DFT results

gas-phase oxidative addition IrCp + NH3 → IrH(NH2)Cp
functional: r²SCAN-D4//ωB97X-D3(BJ)
remark: the same calculation in ωB97M-V missed its lab check on transition metals' reaction enthalpies; strong spin-orbit coupling is left out
enthalpy change of the reaction at 298 K: -307.0 kJ mol⁻¹

the gas-phase addition WOF4 + N2H4 → W(NH2NH)(OH)F4
functional: PW6B95-D3(BJ)//ωB97X-D3(BJ)
remark: not checked against measurements
enthalpy change of the reaction at 298 K: -36.9 kJ mol⁻¹